Q: What does RPBE give for S on Au's site in Au (Fm-3m) (remark: the same calculation in PBEsol missed its lab check)?
A: The relaxation volume is 3.3 Å^3, the slope of the defect formation energy versus biaxial strain in the (111) plane (tensile positive) is -14 meV/%, the strain derivative of the defect formation energy for uniaxial stress along [100] (tensile strain positive), minimum over defect orientations is -2 meV/% and the highest slope of formation energy vs. tensile strain among defect orientations, uniaxial stress along [100] is -1 meV/%.

Q: What does r2SCAN on r2SCAN+rVV10 geometries give for an I atom (bonded to Ti, and to 2 Mo of the surface; one of 2 alike) of intact adsorbed TiI4 on pristine Mo(110) (adsorption density 0.89 nm⁻²) (remark: partly dissociated, with a bond stretched by over 18%; at best metastable, as a reacted form is lower)?
A: The Q_Bader of I (ground state) is -0.55 e, the QTAIM charge of I in the presence of the core hole, including the hole's charge is -0.11 e and the extra electrons in the adsorbate's Bader volumes with the core hole relative to the ground state (overestimate of charge transfer) is 0.71.

Task: estimate the r2SCAN+rVV10 result for the etch step *Ga + *OH + HF(g) + HF(g) → *Ga-F + HF(g) + H2O(g) (HF turning OH into H2O, with a second HF as the proton's relay) on hydroxylated β-Ga₂O₃(010) with 5.8 μ1-OH and 5.8 μ-OH per nm² (periodic slab with a lateral area of 1.37 nm²).
Answer: highest occupied orbital energy of the initial slab on the absolute vacuum scale -6.92 eV, lowest unoccupied level of the slab relative to the vacuum level before reaction -3.52 eV, top of the slab's occupied states relative to vacuum at the end of the step, with any evolved gas removed -7.05 eV and vacuum-referenced energy of the slab's lowest unoccupied state after reaction and desorption of any volatile product -3.76 eV

Q: What does r2SCAN meta-GGA give for the point defect Er_Al in Al3 N4 Y1 (Cm) (alloy with ordered site occupancy, 2a crystallographic site with 4 adjacent nitrogen atoms, 1.96 Å away on average)?
A: The net atomic charge of Er from Bader analysis, defect charge state 0 is 1.90 e.

Q: What does DD-PBE0 on HSE06 geometries give for the Ti_Zr-Oᵢ complex in monoclinic zirconium oxide (defect charge -1, electron spin 1/2, point symmetry ~C1) (remark: this charge is never the stable one)?
A: The combined contribution of all oxygen atoms to the net spin magnetisation is 1.04 electrons, the combined contribution of all titanium atoms to the net spin magnetisation is 0.00 electrons and the combined contribution of all zirconium atoms to the net spin magnetisation is -0.04 electrons.

Q: What does optB86b-vdW on r2SCAN geometries give for the point defect Reᵢ in N2 Ta1 Ti1 (I4₁/amd) (atomically ordered alloy) (remark: not checked against measurements)?
A: The solution energy of Re relative to bulk Re is 9.10 eV.

Q: What does LAK on r2SCAN geometries give for an In atom (bonded to 5 O; 2.86 Å from the defect) at interstitial H (charge -1; as a hydroxyl; nearest metals Zn at 2.4 Å, In at 2.5 Å, Zn at 2.7 Å, In at 2.9 Å and In at 3.0 Å) in amorphous In-Ga-Zn oxide (In:Ga:Zn = 2:1:2) (remark: such values missed their lab check, which had only other elements; a learned potential made the glass; it may ionize in a larger cell; metals trap two of the electrons, and in HSE06 such forms are almost never as stable as charge +1)?
A: The ¹¹⁵In nuclear quadrupole coupling constant (C_Q) is 135 MHz.

Q: What does G0W0@ωB97X-D3(BJ)//ωB97X-D3(BJ) give for gaseous MeCpH (name: 1-methylcyclopentadiene) (remark: not checked against measurements)?
A: The ionisation energy of occupied level 13, counted from the highest, degenerate levels grouped is 21.5 eV, the ionisation energy of occupied level 14, counted from the highest, degenerate levels grouped is 22.4 eV, the ionisation energy of occupied level 15, counted from the highest, degenerate levels grouped is 23.8 eV and the ionisation energy of occupied level 16, counted from the highest, degenerate levels grouped is 26.5 eV.

Task: estimate the r2SCAN on HSE06 geometries result for Al on Si's site next to Ti on Si's site in beta-Si3N4 (P63/m) (charge 0, spin 1/2, about C1 symmetry, nucleus: N with 3 Si at 1.74 to 1.76 Å, 2.8 Å from the atom with the most spin) (remark: in a test radical the isotropic part was over 25% off the all-electron value).
Answer: ¹⁴N isotropic hyperfine coupling constant 9.81 MHz and dipolar hyperfine coupling T of ¹⁴N (A∥ = A_iso + 2T) 6.86 MHz

Q: What does harmonic transition-state theory on RPBE//rev-vdW-DF2 give for the reaction cyclo[CH(Si)CHCHCHCH]* → (Cp)* + Si* on Si/Ti-terminated Ti5Si3(0001) (remark: the program warned about an electronic state)?
A: The 200 °C forward rate constant, log10(k/s⁻¹) is 12.9, the 300 °C forward rate constant, log10(k/s⁻¹) is 12.9, the 400 °C forward rate constant, log10(k/s⁻¹) is 13.0 and the log10 of the site-normalized backward rate constant in s⁻¹ at unit coverages, 300 °C is 3.4.

Task: estimate the LAK with a full core hole on r2SCAN geometries result for an O atom (neighbours Ga at 2.07 Å (which has 4 O), In at 2.16 Å (4 O), In at 2.18 Å (5 O), Zn at 2.18 Å (5 O); 2.15 Å from the defect) at an O vacancy (charge 0; the missing O was bonded to 2 In and 1 Ga; nearest metals In at 1.6 Å, Ga at 1.7 Å, In at 2.4 Å, Zn at 3.3 Å and In at 3.6 Å) in amorphous 5:1:6 indium-gallium-zinc oxide (broadened by 1 eV, energy scale aligned to the experimental peak of ZnO) (remark: such values missed their lab check; a learned potential made the glass; it may ionize in a larger cell).
Answer: O K-edge absorption onset at a cross section of 0.25 Mb 531.00 eV, normalized first moment of the O K-edge XAS spectrum over 528–548 eV 538.13 eV, O K-edge XAS peak position (1st of 4 peaks) 532.4 eV, photon energy of O K-edge absorption peak 2 of 4 537.3 eV, O K-edge photoabsorption peak location (no. 3 of 4) 541.6 eV and location of the 4th of 4 maxima in the O K-edge absorption cross-section 546.3 eV

Task: estimate the optB88-vdW//rev-vdW-DF2 result for Ir(MeCp)(cod) adsorbed on Ir(111) precovered with 5.6 CO per nm² (1.61 nm² cell, cod: 1,5-cyclooctadiene) (remark: the same calculation in rev-vdW-DF2 missed its lab check on clean surfaces).
Answer: ΔE_ads (negative for stable adsorption) -1.35 eV and ΔΔE_ads vs. clean surface (positive = weaker binding) 0.02 eV

Q: What does r2SCAN+rVV10 give for the band of the C-H stretch of CH bonded to two C and Hf (10 modes per cell) at the reacting site after the step O-H* + HfCp2Cl2 → O-Hf(C5H5)2Cl* + HCl on low-cristobalite SiO₂(101) (single-silanol coverage: 4.9 nm⁻²) (lateral cell size 1.6 nm²) (remark: such values missed their lab check in r2SCAN+rVV10; the product may have lower forms)?
A: The harmonic frequency ω of the band's lowest-frequency mode is 3205 cm^-1, the harmonic vibrational frequency of the band's highest mode is 3262 cm^-1, the ω_harm for an E-field along the surface normal is 3237 cm^-1 and the harmonic wavenumber for an electric field parallel to the surface is 3231 cm^-1.

Q: What does RPBE on r2SCAN geometries give for Bi on C's site in Ti2AlC (P63/mmc) (remark: not checked against measurements)?
A: The heat of solution of bismuth (references: bulk Bi, diamond-phase carbon) is 8.14 eV.

Q: What does r2SCAN on HSE06 geometries give for Zn on Ga's site next to a vacancy of O in InGaZnO4 (P2/m) (Ga and Zn ordered in rows, charge 0, spin 1/2, on the O site with 2 Ga and 2 Zn at a mean 1.99 Å, about Cs symmetry, nucleus: O with 1 Zn at 1.97 Å and 3 In at 2.17 to 2.18 Å, 1.97 Å from the atom with the most spin, mean of 2 alike) (remark: this charge is never the stable one; in a test radical the isotropic part was over 25% off the all-electron value)?
A: The ¹⁷O A_iso is -47.0 MHz and the electron–nuclear dipolar coupling constant T for ¹⁷O (A∥ = A_iso + 2T) is -5.05 MHz.

Task: estimate the r2SCAN+rVV10 result for the band of the Mo-F stretch of F bonded to Al and Mo (the 3rd highest in wavenumber of 3 such; one mode per cell) at the reacting site after the step MoF6 → MoF5* + F* on bare Al(111) surface (lateral cell size 1.1 nm²) (remark: not checked against measurements; the product may have lower forms).
Answer: IR band intensity per simulation cell (electric field along the surface normal) 1.3 km/mol

Q: What does HSE06 on r2SCAN geometries give for an In atom (bonded to 6 O; to 5 O without the defect; 3.92 Å from the defect) at an O vacancy holding two H (charge +2; as one H on metal and a hydroxyl; the missing O was bonded to 4 In; nearest metals In at 2.2 Å, In at 2.2 Å, In at 2.2 Å, In at 2.7 Å and In at 3.8 Å) in amorphous oxide of In and Ga in the atomic ratio 3:1 (remark: such values missed their lab check, which had only other elements; a learned potential made the glass; the sign means little, as η is near 1)?
A: The ¹¹⁵In nuclear quadrupole coupling constant (C_Q) is 315 MHz.

Q: What does transition-state theory with Eckart tunneling on CCSD(T)//ωB97X-D3(BJ) give for the gas-phase protolysis BClI2 + HI → BI3 + HCl (remark: the same calculation in ωB97M-V missed its lab check on rates; its basis overbinds saddles with such heavy atoms, so the barrier is probably too low)?
A: The log₁₀ of the rate coefficient in cm³ molecule⁻¹ s⁻¹ at 100 °C in the high-pressure limit is -27.3, the log₁₀ of the rate coefficient in cm³ molecule⁻¹ s⁻¹ at 200 °C in the high-pressure limit is -24.4, the log₁₀ of the rate coefficient in cm³ molecule⁻¹ s⁻¹ at 300 °C in the high-pressure limit is -22.5 and the log₁₀ of the rate coefficient in cm³ molecule⁻¹ s⁻¹ at 400 °C in the high-pressure limit is -21.1.

Task: estimate the rev-vdW-DF2 result for the band of the W-F stretch of F bonded to Ru and W (the higher in wavenumber of 2 such; one mode per cell) at the reacting site before the step WF5* → WF4* + F* (earlier: WF6 dissociates at its bond to F) on bare Ru(0001) surface (lateral cell size 1.0 nm²) (remark: such values missed their lab check in r2SCAN+rVV10).
Answer: wave number (harmonic) 419 cm^-1

Q: What does r2SCAN + Landauer transport give for Mg at the Σ27 (115)[1-10] symmetric tilt grain boundary in fcc Cu (substituting for Cu, 3.01 solute atoms per nm²) (remark: this method missed its lab check on pure metals' clean boundaries; may depend on the cell's size; may not be converged)?
A: The solute contribution to the specific grain boundary resistance is 0.024 fΩ m², the areal resistance is 0.146 fΩ m², the mean reflection coefficient for electrons is 14.1 % and the Landauer conductance per unit area is 0.9700 ×10¹⁵ S/m².

Q: What does B3LYP-D4/C-PCM give for the first transition state in the aqueous oxidation of the Si-H bond of SiH2(CH3)-H (a cluster model of hydrogen-rich SiC or SiCO) by HO2⁻ (3 further explicit waters, etchant at 1 mol/L, multistep oxidation; at this point: Si-O forms)?
A: The internuclear distance of the scissile Si–H bond to the leaving group is 1.523 angstrom, the imaginary-mode frequency νi (magnitude) is 75 cm^-1, the r(Si–O, forming) is 2.350 angstrom and the angle between the incoming and leaving groups at the reaction center is 175 °.

Task: estimate the r2SCAN meta-GGA result for V_O near the SiO₂/Al₀.₂₅Ga₀.₇₅N interface on the polar faces of Al₀.₂₅Ga₀.₇₅N (2.6 Å on the a-SiO₂ side of interface 1, Al₀.₂₅Ga₀.₇₅N(0001) metal face, site bonded to 2 Si atoms) (remark: one site in one model; the same calculation in HSE06 missed its lab check).
Answer: effective U for charge state +1 -0.81 eV

Q: What does rev-vdW-DF2 give for the elementary step CH₂N(CH)CH₂* + * → CH₂NCH₂* + CH* on Pt(111) (remark: this method missed its lab check)?
A: The energy barrier for the surface reaction from the adsorbed initial state is 0.77 eV.

Q: What does HSE06 on r2SCAN geometries give for Ni substituting for Ga at an undissociated screw dislocation in GaP (gallium(III) phosphide) (F4̄3m) (Burgers vector 1/2⟨110⟩, line along ⟨110⟩, core structure: glide set, reconstructed with a double period, one defect per 15.4 Å of line) (remark: the same calculation in r2SCAN missed its lab check in Si)?
A: The binding energy to the dislocation in charge state -1 (positive = attractive) is 0.46 eV, the binding energy to the dislocation in charge state 0 (positive = attractive) is 0.66 eV and the binding energy to the dislocation in charge state -2 (positive = attractive) is 0.76 eV.

Task: estimate the r2SCAN+rVV10 result for OH on clean diamond(100) with an (2×1) reconstruction of unbuckled dimers (molecularly adsorbed at 0.99 per nm²).
Answer: total Bader charge summed over the adsorbate atoms, net of nuclear charge -0.55 e, vacuum level shift upon adsorption -0.14 eV and unsigned net spin moment of the adsorbate by Hirshfeld population analysis 0.03 μB

Q: What does r2SCAN+rVV10//rev-vdW-DF2 give for HCOO_ad on the rhodium (211) facet already bearing Cp ligands at a surface density of 1.7 nm⁻² (simulation cell of 1.78 nm² in the surface plane) (remark: the same calculation in rev-vdW-DF2 missed its lab check on clean surfaces; the search may have missed a lower arrangement of the layer; the slab's lower magnetic state isn't used)?
A: The formation energy w.r.t. H₂O(g) + CH₄(g) + H₂(g) is 0.71 eV.

Q: What does HISS give for a Si dangling bond (backed by three O) with Al in place of the Si near the interface of SiO2 on Si0.75Ge0.25(110) strained to Si (in the amorphous SiO₂, 4.3 Å away from interface 2) (remark: one site in one model; a hybrid's energy for a metal is a doubtful reference; not checked against measurements)?
A: The passivation reaction energy (negative if exothermic) exchanging atoms with fcc Al and Si (Fermi level at mid-gap of Si0.75Ge0.25) is -1.62 eV.

Q: What does binary-encounter-Bethe (BEB) theory on G0W0 levels//ωB97X-D3(BJ) give for gaseous Rh(MeCp)(C4H6) (name: (butadiene)(methylcyclopentadienyl)rhodium) (remark: not checked against measurements)?
A: The peak electron-impact TICS is 33.7 Å² and the E(σ_max) for electron-impact ionization is 71 eV.

Q: What does HSE06 hybrid DFT give for substitutional iron (Fe_Ga) near the interface in an amorphous Al₂O₃-on-InGa₃Zn₂O₈ stack, both layers amorphous (site in the amorphous InGa₃Zn₂O₈ film, 0.4 Å off interface 1, CN = 4 (O)) (remark: one site in one model; the glass itself may hold the carrier; includes a wider rearrangement of the stack; not converged with the cell's size; an unsure charge correction; includes rebonding)?
A: The ε_vert(+1→0) − E_VBM(a-InGa₃Zn₂O₈) is 3.54 eV, the reorganisation energy released in charge state 0 after vertical charge transition from +1 is 1.63 eV and the ΔQ = (Σ mi ΔR_i²)^½ between charge states +1 and 0 is 34.3 amu^½ Å.

Task: estimate the rev-vdW-DF2 result for the reaction Co(Me-amd)2* + O* → Co(Me-amd)* + CH3NC(CH3)(O)NCH3* on Co(0001) (Me-amd: N,N'-dimethylacetamidinate) (remark: the saddle has no imaginary mode on a rigid slab; the barrier may be too low, as DFT didn't follow the whole path; DFT didn't follow the whole path).
Answer: length of the breaking Co-N bond in the transition state 3.75 angstrom, C-O separation at the saddle point for the nascent bond 1.56 angstrom, q_ads(TS), net Bader charge -1.81 e and ΔE_ZPE‡ for the forward reaction -0.08 eV

Q: What does rev-vdW-DF2 give for the band of the symmetric C-H stretch of CH3 bonded to Si (the lower in wavenumber of 2 such; one mode per cell) at the reacting site after the step SiMe3Cl → SiMe3* + Cl* on bare monoclinic HfO2(-111) (1.3 nm² cell) (remark: not checked against measurements; the product may have lower forms)?
A: The IR band intensity per simulation cell (electric field along the surface normal) is 1.8 km/mol.

Task: estimate the r2SCAN meta-GGA result for an extra Y atom in amorphous SiOₓ with x = 1.5 (charge +3, mean over cells' lowest sites) (remark: the glass is a bond-switching model).
Answer: total spin moment of the cell 0.0 μB